Calculated properties

crystal & symmetry & case & theory & magnetization M [μB per atom] \\
\hline
MgZr3Co2 & P4/mmm & (101) surface, 5.9 Å film & r2SCAN meta-GGA & 0.26 \\